Q: What does rev-vdW-DF2 give for CF3 on Rh(111)?
A: The net Bader charge on the adsorbate is -0.34 e, the work function change on adsorption (one adsorbate per 1.01 nm²) is 0.41 eV and the highest harmonic wavenumber of the adsorbate is 970 cm-1.

Q: What does HSE06 on r²SCAN+rVV10 geometries give for m-phase Hf0.5Zr0.5O2 (P21/c) containing calcium at 6.25% and niobium at 12.5% of all cations (zero external stress, random alloy modelled by one Hf13Zr13Nb4Ca2O64 SQS) (remark: not checked against measurements)?
A: The highest filled level relative to the polar Pca21 phase's (aligned at the anions) is -0.15 eV and the lowest empty level relative to the polar Pca21 phase's (aligned at the anions) is 0.01 eV.

Task: estimate the r2SCAN result for C on O's site next to interstitial H in HfZrO4 (Pc) (polar orthorhombic phase, Hf and Zr in alternate (001) planes, charge -3, on the O site with 2 Hf at 2.13 to 2.25 Å and 2 Zr at 2.13 to 2.26 Å, atom: Hf with 1 H at 2.03 Å, 1 C at 2.10 Å and 6 O at 2.11 to 2.50 Å, 2.0 Å from the defect).
Answer: Bader charge of Hf (ground state) 2.44 e and change in the Bader charge of Hf (from the perfect crystal) -0.22 e

Q: What does HSE06 on r²SCAN geometries give for an O atom (bonded to 3 In and 1 Ga; 3.16 Å from the defect) at interstitial H (charge -1; as a hydroxyl; nearest metals Ga at 2.4 Å, Zn at 2.7 Å, In at 2.7 Å, Ga at 2.9 Å and Ga at 3.0 Å) in glassy InGaZnO4 (remark: such values missed their lab check; a learned potential made the glass; metals trap two of the electrons, and in HSE06 such forms are almost never as stable as charge +1; includes a lasting rearrangement of the glass)?
A: The quadrupole coupling C_Q of ¹⁷O is 1.80 MHz.

Task: estimate the ωB97M-V/SMD//B3LYP-D4 result for the aqueous cleavage of the Al-O bond of [Al(OH)3-OSi(OH)3]⁻ (a cluster model of a silicate of Al) by H2O2 (keeping its O-O bond) (3 additional explicit H₂O, etchant at 1 mol L⁻¹, path starting with binding of the new group at the metal center) (remark: this method missed its lab check; includes the metal's uptake of water; the metal may hold too few waters; forms with a further bridge, which can be much lower, were left out).
Answer: electronic energy of the reactant complex relative to the separated reactants -71.6 kJ/mol, electronic energy of the first transition state relative to the separated reactants (Al-O forms and 3 H transfers) 3.4 kJ/mol, electronic energy of the first intermediate relative to the separated reactants (with the bond whole and a new group other than water on the metal) -63.7 kJ/mol, electronic energy of the second transition state relative to the separated reactants (2 H transfers) 2.7 kJ/mol, electronic energy of the second intermediate relative to the separated reactants (with the bond whole and a new group other than water on the metal) -21.2 kJ/mol and electronic energy of the third transition state relative to the separated reactants (Al-O breaks) -16.2 kJ/mol

Task: estimate the LAK on r²SCAN geometries result for an H atom (neighbours Zn at 1.61 Å (which has 2 O), In at 1.83 Å (4 O); nearest O at 2.48 and 2.81 Å) at an O vacancy holding one H (charge 0; as H on metal; the missing O was bonded to 2 In and 1 Zn; nearest metals Zn at 1.8 Å, In at 2.1 Å, In at 2.4 Å, Zn at 2.9 Å and Ga at 3.6 Å) in non-crystalline In–Ga–Zn oxide with [In]:[Ga]:[Zn] = 2:1:2 (remark: a learned potential made the glass; this form is never the stable one in HSE06).
Answer: net s spin on the atom (in its PAW sphere) 0.018 electrons

Task: estimate the PBEsol ΔSCF on r²SCAN+rVV10 geometries result for an S atom (in C4H9S; bonded to C, and to 3 Ru of the surface) of reacted BuSH (split into C4H9S (on Ru) and H (on Ru)) on bare Ru(0001) (coverage 0.99 per nm²) (remark: its lab check passed, but had no case like this; other products may be lower).
Answer: core-level S 2p3/2 binding energy (from the Fermi level, calibrated to one measured line) 162.88 eV

Task: estimate the rev-vdW-DF2 result for an ordered monolayer of the phosphonic acid C4H11O3P (R-PO(OH)2 → RPO3H* + ½ H2, R = butyl) on bare Cu(111) surface (4.55 × 10¹⁴ molecules/cm², 1 per cell) (remark: this kind of calculation missed its lab check; such changes were mostly too negative).
Answer: change in work function on coating -1.16 eV

Q: What does DD-RSH-CAM give for interstitial K in GeSi3 (P-4m2) (an ordered alloy) (remark: a lower state may be missing; this method missed its lab check)?
A: The highest stable charge is 1 e and the lowest stable charge is 0.00 e.

Q: What does CCSD(T)//ωB97X-D3(BJ) give for the gas-phase electron-impact dissociative ionization GaH2(NH3) + e⁻ → NH3⁺ + GaH2 + 2e⁻ (remark: not checked against measurements)?
A: The thermochemical threshold energy at 0 K is 10.84 eV.

Task: estimate the LDA result for (Al, W)-codoped t-Hf0.5Zr0.5O2 (P42/nmc) with dopants on 6.25% and 3.12% of cation sites, respectively (zero external stress, random alloy modelled by one Zr15Hf14Al2WO64 SQS) (remark: not checked against measurements; the tetragonal cell is distorted, and is tetragonal only on average; the cell is held, and may deform if free).
Answer: mean optical permittivity 5.30

Task: estimate the r²SCAN+rVV10 result for atomic Cl adsorbed on bare α-Al2O3(1-102) (coverage 0.82 per nm²).
Answer: deformation energy of the surface 0.65 eV, interaction energy of the deformed adsorbate and surface -2.18 eV, nonlocal dispersion term of the adsorption energy -0.15 eV, zero-point energy change on adsorption 0.03 eV and highest harmonic wavenumber of the adsorbate 211 cm-1

Q: What does LAK ΔSCF on r²SCAN geometries give for an O atom (of a hydroxyl; neighbours Ga at 1.86 Å (which has 4 O), Ga at 1.96 Å (5 O); H at 0.994 Å; 0.99 Å from the defect) at interstitial H (charge +1; as a hydroxyl; nearest metals Ga at 2.4 Å, Ga at 2.5 Å, Ga at 2.6 Å, Ga at 2.7 Å and Ga at 3.2 Å) in amorphous Ga2O3 (remark: a learned potential made the glass; without the cell's charged background, about 0.2 eV higher per unit of positive charge)?
A: The core-level O 1s binding-energy shift (relative to its element's mean in the defect-free film) is 1.56 eV.

Task: estimate the HSE06 result for monoclinic (P21/c) HfO2 where Gd and Ce occupy 12.5% and 6.25% of the cation sites and compensating vacancies occupy 3.12% of the O sites (zero external stress, random alloy modelled by one Hf26Gd4Ce2O62 SQS) (remark: not checked against measurements).
Answer: shortest edge of the pseudocubic cell 5.212 Å, middle edge of the pseudocubic cell 5.218 Å and longest edge of the pseudocubic cell 5.382 Å

Task: estimate the r²SCAN+rVV10 result for the reaction Si-N + NH3 → Si-NH2 + H-N of one molecule with one Si-N bond in Si4O5N2 with an amorphous structure (at one 1.84 Å bond picked for a low transition state and for a low product, with the attacked Si bonded to 3 O and 1 N, and the leaving N to 3 Si at angles of 110° and 142° to the bond) (remark: this method missed its lab check on reaction energies; a learned potential made the glass; the molecule falls apart with no barrier).
Answer: reaction energy (from the free gas and the empty glass, negative if favourable) -1.88 eV

Q: What does rev-vdW-DF2 give for the splitting of CHCHCHCCH* into CHCHCH* and CHC* on the NiSi2(111) surface with silicon as the outermost layer (remark: not checked against measurements)?
A: The reaction energy (each species adsorbed separately) is 0.75 eV.